{"formula": "hydroxylated wurtzite ZnO(0001) with a bridging OH density of 5.6 × 10¹⁴ cm⁻²", "case": "surface Zn atom (bonded to 3 O, and to I of the adsorbate; 1.4 Å below the adsorbate-free surface's top heavy atom) beside the adsorbed product of the step O-H* + SnI4 → O-SnI3* + HI, adsorbed at an areal density of 0.92/nm²", "xc": "HSE06 ΔSCF on r²SCAN+rVV10 geometries", "remark": "its lab check passed, but had no case like this; the slab has an unscreened polarization field; the slab's own field lowers the top's lines by roughly 0.2 eV against the substrate's; its calibration, in a metal, may not carry over; the product may have lower forms", "core-level Zn 2p3/2 binding energy (from the vacuum level of the adsorbate-free surface, calibrated to one measured line) [eV]": 1024.39}